{"formula": "am-Cu50Ta50", "case": "spin-unpolarized, bonds defined by d ≤ r_cov(A) + r_cov(B) + 0.45 Å", "xc": "DFT-r2SCAN", "remark": "a learned potential made the glass", "mean Cu–Cu bond distance [angstrom]": 2.55, "mean Cu-Ta distance [angstrom]": 2.82, "mean Ta–Ta bond distance [angstrom]": 3.04}